First-principles data

When W (space group Pm-3n) (A15 structure, in tension along [100], other stresses relaxed) is calculated with r²SCAN (remark: past the first instability in r2SCAN), the transverse strain (along [010], at 15% tensile strain) is -2.9 %, the transverse strain (along [010], at 17.5% tensile strain) is -3.3 %, the transverse strain (along [010], at 20% tensile strain) is -3.7 %, the transverse strain (along [010], at 22.5% tensile strain) is -4.1 %, the transverse strain (along [010], at 25% tensile strain) is -4.4 % and the transverse strain (along [010], at 27.5% tensile strain) is -4.8 %.